crystal & case & functional & result \\
\hline
solid Os(C11H18)(cod) (C11H18 has SMILES C=C(CC(C)=C([CH2-])C)[C-](C)C) & molecular crystal, space group P21/c, 4 formula units per primitive cell, hypothetical packing copied from the Ru analogue & rev-vdW-DF2 & mean distance between bonded osmium and carbon atoms 2.245 Å; shortest C···H contact between neighbouring molecules 2.65 Å; shortest H···H contact between neighboring molecules 2.11 Å; shortest C···C contact between neighboring molecules 3.30 Å \\
solid Os(C18H30)(cod) (C18H30 has SMILES CCc1c(CC)c(CC)c(CC)c(CC)c1CC) & molecular crystal, space group P-1, 2 formula units per primitive cell, hypothetical packing copied from the Ru analogue & rev-vdW-DF2 & mean distance between bonded osmium and carbon atoms 2.222 Å; shortest H···H contact between neighboring molecules 2.07 Å; shortest C···H contact between neighbouring molecules 2.75 Å; shortest C···C contact between neighboring molecules 3.55 Å \\